DFT results

$\mathrm{V_{Zn}}^{0}$ in cubic Zn$_{3}$MgO$_{4}$ in P$\bar{4}$3m, no. 215 (32-atom cell) was studied in PBE, where its net spin moment of the cell equals 2 μB and its largest spin moment on one atom equals 0.243 μB. $\mathrm{V_{Nb}}^{0}$ in rhombohedral NbTaLi$_{2}$O$_{6}$ in R3, no. 146 (40-atom cell) was studied in PBEsol, where its net spin moment of the cell equals 4.999 μB and its largest spin moment on one atom equals 0.823 μB. Within PBE, $\mathrm{Cu_{Cd}}$ (site 2 of 2) in rhombohedral Zn$_{3}$Cd$_{2}$MgO$_{6}$ in R3, no. 146 (1 in 4) is found to have a net spin moment of the cell of 1 μB and a largest spin moment on one atom of 0.595 μB. $\mathrm{V_{As}}^{0}$ (site 1 of 4) in trigonal AlGa$_{3}$As$_{4}$ in P3m1, no. 156 (32-atom cell) was studied in PBEsol (remark: doubtful: the moment doesn't fit the electron count, so bands are partly filled on this k-mesh), where its net spin moment of the cell equals 0.667 μB and its largest spin moment on one atom equals 0.039 μB. Within r2SCAN+rVV10, $\mathrm{Ni_{Zn}}$ in monoclinic ZnCdMgO$_{3}$ in Cm, no. 8 (1 in 6) is found to have a net spin moment of the cell of 2.058 μB and a largest spin moment on one atom of 1.591 μB. Within LDA, $\mathrm{Al_{Ge}}$ in orthorhombic GeSiO$_{4}$ in C222$_{1}$, no. 20 (1 in 4) is found to have a net spin moment of the cell of 1 μB and a largest spin moment on one atom of 0.185 μB. $\mathrm{Se_{Br}}$ in CdI2-type MgBr$_{2}$ in P$\bar{3}$m1, no. 164 (under -0.5% of biaxial strain in the (0001) plane, 1 in 18) was studied in r2SCAN+D3(BJ), where its net spin moment of the cell equals 1 μB and its largest spin moment on one atom equals 0.481 μB. Within vdW-DF, $\mathrm{Bi_{Sn}}$ in trigonal SnZrSe$_{4}$ in P$\bar{3}$m1, no. 164 (1 in 4) (remark: doubtful: the moment doesn't fit the electron count, so bands are partly filled on this k-mesh) is found to have a net spin moment of the cell of 0.555 μB and a largest spin moment on one atom of 0.072 μB. $\mathrm{V_{Be}}^{0}$ in beta-BeO (32-atom cell) was studied in RPBE+D3, where its net spin moment of the cell equals 2 μB and its largest spin moment on one atom equals 0.340 μB. $\mathrm{Li_{i}}^{0}$ in cubic BaF$_{2}$ (24-atom cell) was studied in PBE+D4, where its net spin moment of the cell equals 1 μB and its largest spin moment on one atom equals 0.318 μB. Within LDA+U, $\mathrm{Sb_{Te}}$ in orthorhombic MnK$_{2}$Te$_{2}$ in Ibam, no. 72 (25% Sb) is found to have a net spin moment of the cell of 9 μB and a largest spin moment on one atom of 4.294 μB. Within PBE, $\mathrm{V_{Y}}^{0}$ in rhombohedral Y$_{2}$O$_{3}$ in R$\bar{3}$c, no. 167 (30-atom cell) is found to have a net spin moment of the cell of 3 μB and a largest spin moment on one atom of 0.458 μB.